Simulation summary

## Pbcn-phase HfO<sub>2</sub> with La substituting 6.25% of the cations, compensated by O vacancies at 1.56% of O sites, clamped to the polar phase's (111) plane at +2% biaxial strain, in its own lowest orientation, one quasi-random Hf30La2O63 cell
r²SCAN+rVV10 results
effective coordination number of lanthanum: 6.4
mean interatomic distance from La to its bonded neighbors: 2.407 angstrom
effective coordination number of hafnium: 5.8
mean interatomic distance from Hf to its bonded neighbors: 2.096 angstrom
effective coordination number of oxygen: 2.9
mean interatomic distance from O to its bonded neighbors: 2.104 angstrom